Calculated properties

Task: estimate the DFT (r2SCAN) result for Ga-site Al with added F close to the a-HfO2/a-InGaZnO4 interface (6.4 Å into the amorphous InGaZnO4 from interface 1) (remark: one site in one model; not checked against measurements).
Answer: energy of reaction for passivation, atoms referenced to F2 molecules, Fermi energy at midgap of a-InGaZnO4 (negative = exothermic) -2.07 eV and reaction energy of passivation by HF with release of 1/2 H2, Fermi level at midgap of amorphous InGaZnO4 (negative = exothermic) 0.75 eV

Task: estimate the r2SCAN+rVV10 result for antipolar orthorhombic (Pbca) Hf0.5Zr0.5O2 with Mg on 6.25% of the cation sites and Nb on 12.5% of the cation sites (stress-free, one quasi-random Hf13Zr13Nb4Mg2O64 cell).
Answer: CN_eff(Mg) 6.5, mean bond distance of Mg to its bonded neighbours 2.166 Å, CN_eff(O) 3.4 and mean bond distance of O to its bonded neighbours 2.121 Å

Task: estimate the r2SCAN ΔSCF on r2SCAN+rVV10 geometries result for a C atom (in C2H6InO3; bonded to 3 H and In) of the adsorbed product of the step O-InMe2* + O3 → O-InMe(CH2-OOOH)* (earlier: InMe3 binds at O-H and loses Me as CH4) on hydroxylated (111)-oriented slab of bixbyite In2O3 with 3.4 bridged OH groups per nm² (coverage 0.56 per nm²) (remark: not checked against measurements; the product may have lower forms).
Answer: C 1s core-level shift (CLS) referenced to C with 3 H and one In as bonded neighbors in the free TMIn molecule -0.53 eV, initial-state effect on the C 1s CLBE shift, referenced to C bonded to 3 H and In in InMe3 vapor 0.48 eV and final-state contribution to the C 1s core-level shift vs. C bonded to 3 H and In in gas-phase InMe3 -1.01 eV

Task: estimate the r2SCAN with HSE06 band edges result for H at an interstitial site (H_i) in orthorhombic PbZrO3 (with the pure elements as reservoirs) (remark: a lower state may be missing; not checked against measurements).
Answer: E_form (EF at midgap) 0.01 eV and most stable charge state with the Fermi level at midgap 1 e

Q: What does rev-vdW-DF2 give for C diffusion along the coherent interface of Cu(111) with two sheets of h-BN (matched at 1:1 surface cells, rotated by 0°, BN strained by 0.7% and 0.7%) (remark: the same calculation in r2SCAN missed its lab check; an idealized interface)?
A: The diffusion barrier of interstitial C along [-101] is 0.33 eV and the diffusion barrier of interstitial C along [1-21] is 0.33 eV.

Task: estimate the PBEsol with a finer k-mesh on r2SCAN+rVV10 geometries result for a short-circuited Co(0001)/HfO2(111)/Co(0001) capacitor with a polar Pca2_1 film (6 cation planes thick, hcp Co strained to fit the film, abrupt single-domain model, polarization counted from cubic fluorite) (remark: the same calculation in r2SCAN+rVV10 missed its lab check; an electrode reconstructed; includes any change in the interface's bonding).
Answer: ΔΦB for electrons (P away from electrode − P toward electrode) -0.10 eV

Q: What does DD-PBE0 on HSE06 geometries give for Pt on the Ga site (PtGa) in monoclinic Ga2O3 (charge 0, spin 1/2, on the Ga site with 6 O at a mean 2.00 Å, about C1 symmetry, nucleus: Ga with 6 O at 1.94 to 2.06 Å, 3.1 Å from the atom with the most spin) (remark: the isotropic part lacks core polarization)?
A: The gallium-69 contact hyperfine constant is -15.0 MHz and the Ga-69 dipolar hyperfine constant A_dip (A∥ = A_iso + 2A_dip) is 0.45 MHz.

Task: estimate the ωB97M-V/SMD//B3LYP-D4 with no outer waters result for the aqueous conversion of [Hf(C2H3NO2)(OH)4]²⁻ (distorted octahedral, singlet, ligand bound by 1 O on N and 1 carbonyl O) to [Hf(C2H4NO2)(OH)5]²⁻ (octahedral, singlet, ligand bound by 1 O on N, protonated at amide N) (balanced by liquid water; ligand, in any protonation state: acetohydroxamate) (remark: not checked against measurements).
Answer: ΔG⦵ at 25 °C 13.8 kJ/mol

Q: What does ωB97M-V//ωB97X-D3(BJ) give for the pre-reaction complex of the gas-phase protolysis HfF4 + CH3C(O)OH → Hf(CH3C(O)O)F3 + HF (singlet) (remark: not checked against measurements)?
A: The H(298 K) − ΣH(free reactants, 298 K) is -108.2 kJ/mol.

Q: What does r2SCAN on r2SCAN+rVV10 geometries give for one CH4 molecule in amorphous As2Se3 (at one cell's bottleneck, centred 2.14 Å from the nearest atom of the undisturbed glass, closest contact H to As 2.55 Å) (remark: not checked against measurements; a learned potential made the glass; one of the path's saddles is unconfirmed, so the barrier may be too low; a lower path may be missing)?
A: The activation energy for permeation, from the gas phase to the top of the easiest path through the glass is 1.17 eV and the percolation barrier for diffusion through the glass, measured from the deepest site is 1.15 eV.

Q: What does B2GP-PLYP-D3(BJ)//ωB97X-D3(BJ) give for the gas-phase dissociative ionization e⁻ + FeCpMe(CO)2 → FeMe(CO)2 + Cp⁺ + 2 e⁻ (remark: not checked against measurements; the double hybrid and the other functionals disagree; a ground state's spin is unsure; spin-contaminated)?
A: The Eth (thermochemical, 0 K) is 12.93 eV.

Task: estimate the r2SCAN+rVV10 result for the etch step *TaCl2 + *Cl → TaCl3(g) (the Ta is an adatom, and takes Cl from the terrace) on Ta(110) with a terrace Cl density of 3.3 per nm² (1.23 nm² cell) (remark: other bonds change too).
Answer: r(Ta-Cl) at the TS, bond formed 2.85 Å, length of the shortest of 3 scissile Ta-Cl bonds in the transition-state geometry 2.57 Å, Ta–Cl separation at the saddle point (longest of 3 bonds broken in the reaction) 3.27 Å and lower bound on the imaginary-mode wavenumber of the transition state 67 cm^-1

Q: What does hybrid DFT (HSE06) give for Ag on Zn's site next to N on O's site in wurtzite ZnO [P63mc] (charge 0, spin 1, about C1 symmetry, nucleus: Zn with 3 O at 1.95 Å and 1 N at 2.08 Å, 2.08 Å from the atom with the most spin) (remark: the ground state is unsure; the isotropic part lacks core polarization)?
A: The ⁶⁷Zn principal hyperfine coupling constant (smallest in magnitude) is 0.08 MHz, the middle ⁶⁷Zn A-tensor principal value (ordered by magnitude) is -12.0 MHz and the largest-magnitude principal value of the ⁶⁷Zn hyperfine tensor is -13.8 MHz.

Q: What does rev-vdW-DF2 give for the reaction Rh(MeCp)(chd)* → Rh(cyclo[CH2CHCHCHCHCH])(MeCp)* + H* on Rh(100) (chd: 1,3-cyclohexadiene) (remark: this method missed its lab check; an adsorbed state has a lower form, perhaps behind a barrier; a lower path, on which other bonds change too, may exist)?
A: The Ea from the adsorbed reactant is 0.85 eV.

Q: What does DFT (r2SCAN) give for an O atom (bonded to 1 In and 2 Zn; 2.72 Å from the defect) at interstitial H (charge -1; as H on metal; nearest metals Zn at 1.6 Å, Zn at 1.7 Å, In at 3.3 Å, Zn at 3.5 Å and In at 3.6 Å) in amorphous In-Zn mixed oxide with a molar In-to-Zn ratio of 1:1 (remark: not checked against measurements; a learned potential made the glass; usually not the lowest form at this charge; without the cell's charged background, about 0.2 eV higher per unit of positive charge; with the core hole its sign may differ)?
A: The O 1s XPS binding energy shift (initial-state approximation) referenced to the mean of all O sites in the defect-free film is -0.58 eV and the defect-induced initial-state shift in the O 1s binding energy of the same atom is -0.27 eV.

Q: What does r2SCAN+rVV10 give for the band of the bend of CH bonded to two C and Pt (mixed with the C-C stretch of CH bonded to two C and Pt; the highest in wavenumber of 7 such; one mode per cell) at the reacting site after the step Pt(MeCp)Me3 → Pt(MeCp)Me2* + Me* on Ru(0001) covered by a quarter monolayer of hcp-hollow O in a (2×2) structure (1.0 nm² cell) (remark: such values missed their lab check in r2SCAN+rVV10; the product may have lower forms)?
A: The harmonic frequency ω is 1409 cm^-1 and the harmonic wavenumber with deuterium substituted for hydrogen is 1322 cm^-1.

Q: What does DFT (r2SCAN) give for an In atom (bonded to 5 O at 2.10 to 2.21 Å) in amorphous mixed oxide of indium, gallium and zinc in the atomic proportions 5:1:6 (defect-free, quenched sample 7) (remark: such values missed their lab check, which had only other elements; a learned potential made the glass)?
A: The indium-115 quadrupolar coupling C_Q is 130 MHz and the asymmetry parameter of the nuclear quadrupole interaction is 0.43.

Q: What does r2SCAN + one-dimensional multiphonon theory with HSE06 coupling give for Sb on the Ga site (SbGa) in GaP (net spin 0 μB at charge +2 and 1 μB at charge +1) (remark: from an extrapolated curve; other routes probably dominate; such values missed their lab check badly, and real capture can be far faster)?
A: The direct multiphonon electron capture cross-section at 300 K, charge state +2 is 8.1e-23 cm².

Task: estimate the DD-r2SCAN result for the Al vacancy (VAl) in theta-Al2O3 (on the Al site with 4 O neighbours at a mean 1.77 Å, net spin 2 μB at charge -1 and 1 μB at charge -2, in a metastable form at charge -1) (remark: such barriers missed their lab check, and real ones can be far lower).
Answer: Eb (Marcus), hole capture, q = -2 0.19 eV

Q: What does PBEsol ΔSCF on r2SCAN+rVV10 geometries give for a C atom (in C4H10AlO; bonded to 3 H and C; one of 2 alike) of the adsorbed product of the step O-H* + AlMe2(OiPr) → O-AlMe(OiPr)* + CH4 on dimerized Ge(100) (2×1) fully covered by OH/H pairs, one per dimer, with the OH groups in line along one side of the row (coverage 0.78 per nm²) (remark: its lab check passed, but had no case like this; the product may have lower forms)?
A: The C 1s core-level binding energy (CLBE, from the surface's pre-adsorption vacuum level, aligned to one measured peak) is 289.15 eV.

Q: What does hybrid DFT (HSE06) give for a Ge vacancy near the interface of HfO2 on Ge(001) (1.8 Å into the Ge from interface 1, the upper (001) face of Ge against HfO2, at a site bonded to 4 Ge) (remark: one site in one model; this method missed its lab check)?
A: The isotropic part of the 73Ge hyperfine tensor at the atom with the largest spin, charge state +1 is -234.8 MHz.

Q: What does HSE06 on r2SCAN geometries give for Ge substituting for Al at an a-type threading edge dislocation (TED) in AlN [P63mc, hexagonal] (Burgers vector 1/3⟨11-20⟩, line along [0001], glide plane (1-100), core structure: 4 ring, one defect per 10.0 Å of line) (remark: the same calculation in r2SCAN missed its lab check in Si; the clean core has a lower form, which was corrected for; the core shifts or is rebuilt, so it depends on the defects' spacing)?
A: The segregation energy to the dislocation with EF at VBM + 0.5 eV, sign chosen so that positive means attraction is 0.29 eV and the segregation energy to the dislocation with EF at VBM + 3.72 eV, sign chosen so that positive means attraction is 2.62 eV.

Q: What does optB88-vdW//rev-vdW-DF2 give for the reaction chd* → cyclo[CH2CHCHCHCHCH]* + H* on Mo(110) precovered with 2.3 (Cp) per nm² (1.75 nm² cell, chd: 1,3-cyclohexadiene) (remark: the same calculation in rev-vdW-DF2 missed its lab check on clean surfaces' barriers)?
A: The Ea from the adsorbed reactant is 0.19 eV.

Q: What does rev-vdW-DF2//r2SCAN+rVV10 give for the reaction PH3(g) → PH2* + H* (dissociative adsorption) at the two atoms of one dimer (bare As and bare As) on clean AlAs(001)-c(4×4)β (the dimer is the middle one of its block, 1.28 nm² cell) (remark: not checked against measurements)?
A: The reactant adsorption energy (negative if bound) is -0.23 eV.

Q: What does rev-vdW-DF2 give for the NiCl2 + Zn → NiCl + ZnCl reaction with all species adsorbed on Ni(111) (remark: close to its periodic image, so may depend on the cell's size)?
A: The length of the breaking Ni-Cl bond in the transition state is 3.01 Å, the Cl–Zn distance in the transition state, forming bond is 2.46 Å, the imaginary frequency of the transition state (magnitude, rigid slab) is 43 cm^-1, the Bader charge on the adsorbate in the transition state (net) is -0.26 e and the ZPVE correction to the forward barrier height is -0.02 eV.

Task: estimate the B3LYP-D4/C-PCM result for the H2F3⁻-induced splitting of the Si–N bond of the water-solvated silicon nitride cluster Si(NH2)2(OH)-NH2 (3 further explicit waters, etchant at 1 mol/L, associative path) (remark: this method missed its lab check; ωB97M-V's Si-N barriers are far below those from measured etch rates).
Answer: free energy rise between the two structures that determine the ωB97M-V barrier (25 °C) 23.3 kJ/mol

Task: estimate the DFT (PBEsol) result for Fe_6 on single-layer WS2 (lowest form found, unreacted with the surface) (remark: the same calculation in r2SCAN+rVV10 missed its lab check).
Answer: Eb = [n E_adatom/slab − E_cluster/slab − (n − 1) E_slab]/n 1.09 eV, E_detach (one atom to an isolated adatom) 2.07 eV, formation energy per metal atom (reference: bulk metal) 2.00 eV and binding energy per atom relative to free atoms (positive = bound) 3.66 eV

Task: estimate the HSE06 ΔSCF on r2SCAN geometries result for an O atom (of a hydroxyl; neighbours Zn at 2.01 Å (which has 4 O), In at 2.16 Å (5 O); H at 0.966 Å; 0.97 Å from the defect) at interstitial H (charge -1; as a hydroxyl; nearest metals Zn at 2.7 Å, In at 2.7 Å, In at 3.1 Å, Zn at 3.2 Å and Ga at 3.3 Å) in amorphous mixed oxide of indium, gallium and zinc in the atomic proportions 1:4:1 (remark: a learned potential made the glass; metals trap two of the electrons, and in HSE06 such forms are almost never as stable as charge +1; without the cell's charged background, about 0.2 eV higher per unit of positive charge).
Answer: O 1s BE shift vs. mean O BE of the defect-free film 0.54 eV

Task: estimate the r2SCAN+rVV10 result for rutile TiO2 with 1 Sr for Ti and 1 O vacancy in 12 formula units (lowest arrangement found, stress-free, space group P1, the ideal rutile cell's axes a ≤ b) (remark: not checked against measurements; the rutile cell is probably only metastable; the rutile cell is partly reconstructed; the rutile cell can't hold a distortion that may lower it; the cell is polar, so this may be a frozen ferroelectric's response; undoped rutile TiO2 comes out much too soft; includes local shifts around the defects).
Answer: point-charge polarization with formal ionic charges 53.1 μC cm⁻²

Task: estimate the HISS result for substitutional F on the O site in amorphous Ga-Zn-O (Ga:Zn = 2:1) (at an O site originally bonded to Ga at 1.80 Å, Ga at 1.84 Å, Zn at 2.13 Å, Fermi level at the conduction band minimum, against ½F2 and ½O2) (remark: a learned potential made the glass; not checked against measurements; one site in one model).
Answer: E_f (q = +1) -0.11 eV

Task: estimate the r2SCAN+rVV10 result for hydroxylated MgO(111) carrying 13.1 bridging OH per square nanometre, with adsorbed ZrCl4 (coverage 1.09 per nm², intact).
Answer: net QTAIM charge of the adsorbate -0.17 e and adsorption-induced vacuum level shift 3.91 eV

Q: What does BEEF-vdW on rev-vdW-DF2 geometries give for an ordered monolayer of the alkyne C12H5F17 (C-H* + R-C≡CH → C-CH=CHR*, R = 1H,1H,2H,2H-perfluorodecyl) on H-saturated diamond(111) with a single H bonded to each surface C atom (remark: not checked against measurements; a small difference, which magnifies errors)?
A: The ΔE_rxn per additional molecule for a coverage change from 2.61 to 3.04 nm⁻² (exothermic if negative) is -2.3 eV and the ΔE_rxn per additional molecule for a coverage change from 3.04 to 3.65 nm⁻² (exothermic if negative) is -1.5 eV.